DFT results

Within PBEsol+SOC, K2H2Se (space group C2/c) (on the lattice of K2H2Te) is found to have a calculated energy band gap of 2.9 eV.
Within GGA-PBEsol, Cu2ZnGeTe3S (space group Cm) (under uniaxial strain of +2.4% in the [010] direction) is found to have a total energy per atom referenced to zero strain of 3.208 meV/atom and a uniaxial normal stress (compression negative) of 1.757 GPa.
In5Al intermetallic (space group C2/m) (constrained to the In5Sn lattice) was studied in HSE, where its DOS within ~0.2 eV of EF equals 0.447 states/eV per atom.
Ge5SSe3Te (space group I4mm) was studied in HISS, where its calculated energy band gap equals 0.6 eV.
Within EV93, sodium lanthanum ruthenium hydride (NaLaRuH6) (space group F-43m) (sheared by +6.75% between the [001] and [110] axes) is found to have a calculated energy band gap of 2.6 eV.
Y2Ag2Te (space group P-6m2) was studied in HSEsol, where its calculated energy band gap equals 0.0 eV.
Within GGA-PBEsol, WNi6Zn intermetallic (space group P4/mmm) (+2% biaxial strain in (001), no Poisson relaxation) is found to have a DOS within ~0.2 eV of EF of 0.305 states/eV per atom, a total energy per atom referenced to zero strain of 13.60 meV/atom and an average in-plane stress (tensile positive) of 9.242 GPa.
Within GGA-PBEsol, antiperovskite Cu3ZnN is found to have a lowest Γ-point phonon frequency excluding acoustic modes (imaginary reported as negative) of -31.63 cm^-1.